With r2SCAN+rVV10, we obtain for a C atom (in C5HF6O2; bonded to 3 F and C; C-F 1.32 to 1.39 Å, C-C 1.55 Å) of reacted hexafluoroacetylacetone (enol) (split into C5HF6O2 (on Hf) and H (on O)) on fluorinated monoclinic HfO2(001), with 7.6 bridging F per nm² (coverage 0.95 per nm²) (remark: one of several forms of this termination; the surface is metastable, as it has a lower form; other products may be lower) a vertical distance above the highest heavy atom of the adsorbate-free surface of 2.1 angstrom.
With r2SCAN+rVV10, we obtain for an F atom (in F5Mo; bonded to Mo; F-Mo 1.85 Å) of reacted MoF6 (split into F5Mo (on O and Sn) and F (on Sn)) on bare rutile SnO2(110) (coverage 0.78 per nm²) (remark: other products may be lower) a vertical distance above the highest heavy atom of the adsorbate-free surface of 3.1 angstrom.
Calculations on an O atom (bonded to C; O-C 1.15 Å) of intact adsorbed Mo(CO)6 on bare (100) face of MgO (adsorption density 0.71 nm⁻²) with r2SCAN+rVV10 (remark: a bond of the surface opens) yield a vertical distance above the highest heavy atom of the adsorbate-free surface of 6.0 angstrom.
Calculations on a C atom (bonded to N and 3 C; C-N 1.49 Å, C-C 1.53 to 1.54 Å) of intact adsorbed W(NtBu)2(NMe2)2 on TiSi2(001) (Strukturbericht C54, clean surface) (adsorption density 0.64 nm⁻²) with r2SCAN+rVV10 (remark: the thin slab distorts; the surface is metastable, as it has a lower form; partly dissociated, with a bond stretched by over 18%; a bond of the surface opens) yield a vertical distance above the highest heavy atom of the adsorbate-free surface of 3.3 angstrom.
Calculations on a Cl atom (bonded to Si, and to Ta of the surface; Cl-Si 2.28 Å, Cl-surface Ta 2.62 Å; one of 2 alike) of intact adsorbed Si2Cl6 on structurally distorted (100)-oriented cubic TaN with a bare surface (adsorption density 0.65 nm⁻²) with r2SCAN+rVV10 (remark: the thin slab distorts; the surface is metastable, as it has a lower form; partly dissociated, with a bond stretched by over 18%) yield a vertical distance above the highest heavy atom of the adsorbate-free surface of 1.9 angstrom.
With r2SCAN+rVV10, we obtain for an F atom (bonded to Si of the surface; F-surface Si 1.61 Å; one of 2 alike) of reacted ClF3 (split into Cl (on Si) and 3 × F (on Si)) on Si0.5Ge0.5(100) with Si–OH and Ge–H on every dimer, alternating sides along the dimer row (adsorption density 0.82 nm⁻²) (remark: one random arrangement of the alloy; other products may be lower) a vertical distance above the highest heavy atom of the adsorbate-free surface of -1.4 angstrom.
Calculations on a C atom (bonded to 3 F and C; C-F 1.34 Å, C-C 1.53 Å) of intact adsorbed hexafluoroacetylacetone (enol) on clean (111) surface of platinum (adsorption density 0.94 nm⁻²) with r2SCAN+rVV10 yield a vertical distance above the highest heavy atom of the adsorbate-free surface of 3.2 angstrom.
With r2SCAN+rVV10, we obtain for an F atom (in F5W; bonded to W; F-W 1.90 Å; one of 4 alike) of the adsorbed product of the step WF6 → WF5* + F* on bare (110) face of InAs (adsorption density 0.64 nm⁻²) (remark: the product may have lower forms) a vertical distance above the highest heavy atom of the adsorbate-free surface of 0.8 angstrom.
With r2SCAN+rVV10, we obtain for an F atom (in F5W; bonded to W; F-W 1.83 Å; one of 2 alike) of the adsorbed product of the step WF6 → WF5* + F* on Ru(0001), with a quarter layer of O in hcp hollows (2×2) (coverage 0.99 per nm²) (remark: the product may have lower forms) a vertical distance above the highest heavy atom of the adsorbate-free surface of 3.2 angstrom.
Calculations on a Nb atom (in Cl3Nb; bonded to 3 Cl, and to 4 Si and 4 Ni of the surface) of reacted NbCl5 (split into Cl3Nb (on Ni and Si), Cl (on Si) and Cl (on Ni and Si)) on clean (010) face of orthorhombic NiSi (Pnma, shortest axis b) (adsorption density 0.89 nm⁻²) with r2SCAN+rVV10 (remark: the thin slab distorts; the surface is metastable, as it has a lower form; other products may be lower) yield a vertical distance above the highest heavy atom of the adsorbate-free surface of 0.9 angstrom.
Calculations on an F atom (in F4S, which has no bond to the surface; bonded to S; F-S 1.55 Å; one of 2 alike) of reacted SF6 (split into F4S (with no bond to the surface) and 2 × F (on Si)) on F/Si(100)-(2×1) (1 ML, one F per dimer atom) (adsorption density 0.85 nm⁻²) with r2SCAN+rVV10 (remark: other products may be lower) yield a vertical distance above the highest heavy atom of the adsorbate-free surface of 1.6 angstrom.
Calculations on an F atom (in F5W; bonded to W; F-W 1.85 Å; one of 4 alike) of the adsorbed product of the step O-H* + WF6 → O-WF5* + HF on GaAs(110) with coadsorbed OH and H, one on each first-layer Ga and As atom, respectively (adsorption density 0.74 nm⁻²) with r2SCAN+rVV10 (remark: the surface is metastable, as it has a lower form; the product may have lower forms) yield a vertical distance above the highest heavy atom of the adsorbate-free surface of 2.2 angstrom.
With r2SCAN+rVV10, we obtain for a C atom (bonded to H, 2 C and Ru; one of 4 alike) of intact adsorbed Ru(EtCp)2 on clean (110) surface of molybdenum (adsorption density 0.89 nm⁻²) (remark: partly dissociated, with a bond stretched by over 18%) a vertical distance above the highest heavy atom of the adsorbate-free surface of 4.3 angstrom.
Calculations on an O atom (in Cl2HOTi; bonded to H and Ti, and to Ti of the surface) of the adsorbed product of the step O-TiCl3* + H2O → O-TiCl2(OH)* + HCl (earlier: TiCl4 binds at O-H and loses Cl as HCl) on TiO2(001) (anatase, hydroxylated, terminal OH at 4.7 nm⁻²) (adsorption density 0.78 nm⁻²) with r2SCAN+rVV10 (remark: the real surface's full reconstruction is left out; the product may have lower forms) yield a vertical distance above the highest heavy atom of the adsorbate-free surface of 0.4 angstrom.